Computed values

Calculations on the $\mathrm{V_{O}}$–$\mathrm{Nb_{Hf}}$ pair in monoclinic HfO$_{2}$ (P2$_{1}$/c, no. 14) (charge +2, spin 1/2, on the O site with 3 Hf at a mean 2.08 Å, about C1 symmetry, nucleus: Hf with 7 O at 2.04 to 2.30 Å, 3.48 Å from the atom with the most spin) with DD-PBE0 on HSE06 geometries (remark: hardly checked against measurements for such a metal; the isotropic part lacks core polarization) yield a ¹⁷⁷Hf isotropic hyperfine parameter a$_{iso}$ of 20.2 MHz and a ¹⁷⁷Hf dipolar HFC A$_{dip}$ (A∥ = A$_{iso}$ + 2A_dip) of 0.86 MHz.